First-principles data

At the r2SCAN+rVV10//rev-vdW-DF2 level, adsorbed Mo(C₆H₆)(CO)₃ on Mo(110) with preadsorbed CO at 9.1 per nm² (slab area 1.75 × 10⁻¹⁴ cm² per cell) (remark: the same calculation in rev-vdW-DF2 missed its lab check on clean surfaces; it may split as it lands) shows a shift in adsorption energy vs. the clean surface (positive if weaker) of 0.52 eV.